Computed values

Q: What does TASK give for V_C near the interface of SiO₂ on the 4H polytype of SiC, (1-100) face (1.2 Å into the 4H-SiC from interface 2, at a site bonded to 4 Si) (remark: one site in one model; shallow levels aren't counted; the carrier is trapped on other atoms nearby; involves a charge that breaks a bond of the interface's own)?
A: The most stable defect charge state at the valence-band edge of 4H-SiC is 2 e and the defect charge state with the Fermi level at the conduction band edge of 4H-SiC is -2 e.